| Formula | Symmetry | System | Functional | Remark | Result |
|---|---|---|---|---|---|
| Nb₃MoRu₂ | P4/mmm, #123 | -0.75% strain applied along the [001] axis | DFT-PBEsol | - | E_strained − E_unstrained 0.893 meV per atom; applied uniaxial stress (σ > 0 for tension) -2.170 GPa |
| Sr₃Ga₃Si₂SbO₁₄ | P321, #150 | - | SevenNet-0 (machine-learned potential) | - | mean atomic volume 13.6 A^3/atom |
| CdSc₂O₄ | Fd3̄m, #227 | at 4 gigapascals | optB88-vdW | doubtful | direction-averaged hole mass mh (harmonic mean) 0.902 m_e |
| Li2TlGaSe4 | I-42m | - | DFT (r2SCAN) | - | me* 0.16 m_e |
| Fe₅Ni₆Al | Immm, #71 | -0.75% strain applied along the [001] axis | PBEsol+DMFT | - | largest long-lived d-shell local moment in the paramagnetic state 2.139 Bohr magnetons; maximum instantaneous local moment of a d shell 2.531 Bohr magnetons |
| chalcopyrite MgSiP₂ | I4̄2d, #122 | -3% strain applied along the [110] axis | MS-B86bl | - | me* 0.35 m_e |
| Ta4Te7S | Pm | +3% biaxial strain in the (001) plane | rev-vdW-DF2 | - | DOS within ~0.4 eV of EF 0.564 states/eV per atom; E_strained − E_unstrained 18.81 meV per atom; mean in-plane stress σ∥ (positive = tensile) 3.790 GPa |
| In₃BN₄ | P6̄m2, #187 | - | DFT (LDA) | - | DOS within ~0.2 eV of EF 0.206 states/eV per atom |
| 21R-SiC | R3m | +6.75% shear strain between [1-100] and [0001] | PET-OMat-S+D3(BJ) (machine-learned potential) | - | E_strained − E_unstrained 23.63 meV per atom; shear stress τ 10.92 GPa |
| SrIr₃Ga₂ | P6/mmm, #191 | [11̄00], [112̄0] shear strain component = +1.12% | SG4 | doubtful | DOS within ~0.2 eV of EF 0.521 states/eV per atom |
| AlSbSe₄ | P2/m, #10 | - | optB88-vdW | doubtful: it includes the strain energy of another functional's geometry | formation enthalpy -0.43 eV atom⁻¹ |
| RuIn₃ | P4₂/mnm, #136 | (110) in-plane biaxial strain of -0.75% | hybrid DFT (HSE06) | - | mean atomic volume 22.1 A^3/atom |